{"formula": "CdLa2Se4 (100)", "sg": "#122", "xc": "r²SCAN+rVV10", "E_surf [J/m^2]": 0.60}